DFT results

An O atom (bonded to 2 In and 1 Zn; 3.58 Å from the defect) at an O vacancy holding one H (charge +1; as H on metal; the missing O was bonded to 2 In and 2 Zn; nearest metals In at 2.0 Å, Zn at 2.2 Å, In at 2.2 Å, Zn at 2.3 Å and Ga at 3.4 Å) in a-InGaZnO4 (low density, 5.24 g/cc) was studied in DFT-r2SCAN (remark: such values missed their lab check; a learned potential made the glass), where its quadrupole coupling C_Q of ¹⁷O equals 5.05 MHz and its field-gradient asymmetry η equals 0.32.